First-principles data

formula	space group	system	functional	remark	result
Fe2Ni9Ge	P4/mmm	-	PBEsol+DMFT	-	highest long-lived on-site d-electron moment in the paramagnetic (PM) phase 2.572 μ_B; max. instantaneous d moment 2.783 μ_B
triclinic C$_{12}$H$_{11}$Cl$_{3}$CoN$_{6}$	P$\bar{1}$, triclinic	P = 1 GPa	PBEsol+DMFT	-	highest long-lived on-site d-electron moment in the paramagnetic (PM) phase 2.831 μ_B; max. instantaneous d moment 2.864 μ_B
tetragonal Co$_{5}$CrCu$_{2}$	I4/mmm, tetragonal	-	PBEsol+DMFT	-	highest long-lived on-site d-electron moment in the paramagnetic (PM) phase 0.763 μ_B; max. instantaneous d moment 2.283 μ_B; m*/m$_{band}$ 2.226
rhombohedral Cr$_{6}$Zr$_{7}$	R$\bar{3}$m, rhombohedral	lattice fixed to that of Ta$_{7}$Cr$_{6}$	PBEsol+DMFT	-	highest long-lived on-site d-electron moment in the paramagnetic (PM) phase 0.299 μ_B; max. instantaneous d moment 2.044 μ_B; m*/m$_{band}$ 1.208
Rh4CoAl5	P4/mmm	-	PBEsol+DMFT	-	highest long-lived on-site d-electron moment in the paramagnetic (PM) phase 0.275 μ_B; max. instantaneous d moment 1.362 μ_B; m*/m$_{band}$ 1.345
monoclinic AuCrTe$_{2}$	Cm, monoclinic	lattice fixed to that of AgCrTe$_{2}$	PBEsol+DMFT	-	highest long-lived on-site d-electron moment in the paramagnetic (PM) phase 3.549 μ_B; max. instantaneous d moment 3.737 μ_B
cubic BaCoH$_{6}$Na	F$\bar{4}$3m, cubic	shear strain of +3.38% between the [110] and [001] directions	PBEsol+DMFT	-	highest long-lived on-site d-electron moment in the paramagnetic (PM) phase 0.036 μ_B; max. instantaneous d moment 1.187 μ_B
cubic Co$_{2}$MgSi	Fm$\bar{3}$m, cubic	-	PBEsol+DMFT	-	highest long-lived on-site d-electron moment in the paramagnetic (PM) phase 0.161 μ_B; max. instantaneous d moment 1.305 μ_B; m*/m$_{band}$ 1.398
tetragonal CaNiO$_{2}$	P4/mmm, tetragonal	P = 12 GPa	PBEsol+DMFT	-	highest long-lived on-site d-electron moment in the paramagnetic (PM) phase 1.218 μ_B; max. instantaneous d moment 1.546 μ_B; m*/m$_{band}$ 7.721
tetragonal ordered TiMnIrGa$_{0.5}$Al$_{0.5}$	P$\bar{4}$m2, tetragonal	lattice fixed to that of Ti$_{2}$Mn$_{2}$Co$_{2}$GaAl	PBEsol+DMFT	-	highest long-lived on-site d-electron moment in the paramagnetic (PM) phase 0.888 μ_B; max. instantaneous d moment 2.007 μ_B; m*/m$_{band}$ 1.721
MnFeHfGe2	I-4m2	-	PBEsol+DMFT	-	highest long-lived on-site d-electron moment in the paramagnetic (PM) phase 2.470 μ_B; max. instantaneous d moment 2.877 μ_B
rhombohedral NbS$_{3}$SeW	R3m, rhombohedral	-	PBEsol+DMFT	-	highest long-lived on-site d-electron moment in the paramagnetic (PM) phase 0.220 μ_B; max. instantaneous d moment 1.700 μ_B; m*/m$_{band}$ 1.128
2H-niobium(IV) selenide	-	-	PBEsol+DMFT	-	highest long-lived on-site d-electron moment in the paramagnetic (PM) phase 0.281 μ_B; max. instantaneous d moment 1.712 μ_B
hexagonal As$_{2}$Sb$_{2}$VZr$_{3}$	P$\bar{6}$m2, hexagonal	-	PBEsol+DMFT	-	highest long-lived on-site d-electron moment in the paramagnetic (PM) phase 1.801 μ_B; max. instantaneous d moment 2.500 μ_B
trigonal Al$_{2}$Mn$_{3}$PdZr$_{2}$	P3m1, trigonal	+0.8% (10$\bar{1}$0) biaxial strain	PBEsol+DMFT	-	highest long-lived on-site d-electron moment in the paramagnetic (PM) phase 2.852 μ_B; max. instantaneous d moment 3.175 μ_B
tetragonal Au$_{2}$MnSc	P4/mmm, tetragonal	-	PBEsol+DMFT	not the ground state	highest long-lived on-site d-electron moment in the paramagnetic (PM) phase 3.614 μ_B; max. instantaneous d moment 3.732 μ_B
NiAs-type niobium(II) sulfide	-	[11$\bar{2}$0] axis strained uniaxially by -2.25%	PBEsol+DMFT	-	highest long-lived on-site d-electron moment in the paramagnetic (PM) phase 0.137 μ_B; max. instantaneous d moment 1.692 μ_B; m*/m$_{band}$ 1.124
tetragonal Cu$_{2}$FePt$_{9}$	P4/mmm, tetragonal	-	PBEsol+DMFT	-	highest long-lived on-site d-electron moment in the paramagnetic (PM) phase 2.965 μ_B; max. instantaneous d moment 3.111 μ_B
LaCoGe	P4/nmm	-0.75% biaxial strain in the (001) plane	PBEsol+DMFT	-	highest long-lived on-site d-electron moment in the paramagnetic (PM) phase 0.391 μ_B; max. instantaneous d moment 1.459 μ_B; m*/m$_{band}$ 1.676
tetragonal CuFe$_{2}$InS$_{4}$	I$\bar{4}$2m, tetragonal	-	PBEsol+DMFT	-	highest long-lived on-site d-electron moment in the paramagnetic (PM) phase 2.879 μ_B; max. instantaneous d moment 3.026 μ_B
cubic Pt$_{7}$V	Fm$\bar{3}$m, cubic	P = 4 GPa	PBEsol+DMFT	-	highest long-lived on-site d-electron moment in the paramagnetic (PM) phase 1.278 μ_B; max. instantaneous d moment 2.218 μ_B; m*/m$_{band}$ 1.405
orthorhombic CaCu$_{3}$O$_{4}$	Cmmm, orthorhombic	-1.5% [010] uniaxial strain, lateral dimensions fixed	PBEsol+DMFT	-	highest long-lived on-site d-electron moment in the paramagnetic (PM) phase 0.471 μ_B; max. instantaneous d moment 0.909 μ_B; m*/m$_{band}$ 3.656
orthorhombic Si$_{6}$TaV$_{2}$	C222, orthorhombic	P = 7.5 GPa	PBEsol+DMFT	-	highest long-lived on-site d-electron moment in the paramagnetic (PM) phase 0.199 μ_B; max. instantaneous d moment 1.825 μ_B; m*/m$_{band}$ 1.149
La4RhZn3	Pmm2	-	PBEsol+DMFT	-	highest long-lived on-site d-electron moment in the paramagnetic (PM) phase 0.038 μ_B; max. instantaneous d moment 1.181 μ_B; m*/m$_{band}$ 1.006